{"formula": "CuTmPbSe3", "sg": "Pnma, #62", "xc": "r2SCAN meta-GGA", "remark": "4f levels left out", "E_hull [meV per atom]": 0.0, "calculated density [g/cm^3]": 7.87, "formation energy with SOC [eV atom⁻¹]": -1.146, "expt.": "CuTmPbSe3 (orthorhombic): density 7.931 g/cm³ (X-ray)"}
{"formula": "PdLa2Se3", "sg": "Pnma, #62", "xc": "r2SCAN+rVV10", "nearest-neighbour Pd–Se distance [Å]": 2.53, "nearest-neighbour La–Se distance [Å]": 2.98}